Formula & Method & Nearest Mg neighbor distance at the minimum-energy binding site [Å] & Adatom z coordinate at its ground-state site, with the clean surface's topmost atom at z = 0 [Å] & Absolute Hirshfeld spin moment of the adatom at its most stable site [μ_B] \\
\hline
isolated Ta adatom on Mg(0001) & r2SCAN+rVV10 & 2.76 & 1.83 & 3.28 \\